We ran r2SCAN ΔSCF on r2SCAN+rVV10 geometries on a surface Mo atom (bonded to 2 H and 10 Mo, and to As of the adsorbate; 0.1 Å above the adsorbate-free surface's top heavy atom) beside reacted AsH3 (split into As (on Mo) and 3 × H (on Mo)) on uncovered (110) face of molybdenum (surface concentration Γ = 0.89 nm⁻²) (remark: its lab check passed, but had no case like this; other products may be lower) and found that its Mo 3d5/2 XPS peak position on a Fermi-referenced binding-energy scale calibrated with one measured line is 227.94 eV, its Mo 3d5/2 relative binding energy (substrate line set to zero) is 0.04 eV, its initial-state contribution to the substrate-referenced molybdenum 3d5/2 binding-energy shift is 0.20 eV and its final-state relaxation term in BE(Mo 3d5/2) − BE(substrate Mo 3d5/2) is -0.16 eV.